* orthorhombic Mg3S2Se (Immm): r²SCAN0 theoretical smallest direct gap 4.382 eV
* monoclinic sodium calcium hafnium telluride Na2CaHfTe4 (P2/m): mBJ theoretical smallest direct gap 0.801 eV